ordered K0.5Rb0.5Te0.5Se0.5 in P3m1 by r2SCAN => formation energy from the elements -1.04 eV atom⁻¹
TaNb2Mo3 in P4/mmm by r2SCAN => formation energy from the elements -0.16 eV atom⁻¹
MgHf4InN2 in P-6m2 by MS-B86bl => formation energy from the elements -0.91 eV atom⁻¹
In6ZnGeN8 in P-42m by r2SCAN => formation energy from the elements -0.08 eV atom⁻¹
ordered HgS0.5Se0.25Te0.25 in Amm2 by LDA => formation energy from the elements -0.22 eV atom⁻¹
HfNiGe in P63mc by PET-OMat-S (machine-learned potential) => formation energy from the elements -0.72 eV atom⁻¹
TeSe2 in R-3m by PET-MAD-S 1.6 (machine-learned potential) (remark: doubtful: it includes the strain energy of another functional's geometry) => formation energy from the elements -0.03 eV atom⁻¹
PtCu2Al in P4/mmm by r2SCAN => formation energy from the elements -0.50 eV atom⁻¹
RbBaBO3 in C2/m by OFR2 => formation energy from the elements -2.46 eV atom⁻¹
ordered Cd0.75Hg0.25S0.75Se0.25 in R3m by r2SCAN => formation energy from the elements -0.66 eV atom⁻¹
RuNiGaMg in Pmmm by PET-OMat-S (machine-learned potential) => formation energy from the elements -0.25 eV atom⁻¹
ordered Ba0.75Sr0.25 in P-6m2 by r2SCAN => formation energy from the elements 0.03 eV atom⁻¹